Computed values

TASK predicts that interstitial H near the interface of HfO2 on In-terminated InP(001) (0.1 Å into the amorphous HfO2 from interface 2, the lower cation-terminated (001) face of InP against HfO2, bonded to 1 O at charge +1, bonded to 1 O at charge -1) (remark: one site in one model; one charge is only metastable; the H stays a proton, with its electrons on the stack's own atoms; the same calculation in HSE06 missed its lab check) has an E$_t$ − E$_v$ (+1/0), InP of 1.87 eV.